Simulation summary

When Nb_Zr in Zr₃InC (space group Pm-3m) (4.17% Nb doping) is calculated with PBEsol, the density of states within about 0.4 eV of the Fermi level is 0.546 states/eV per atom.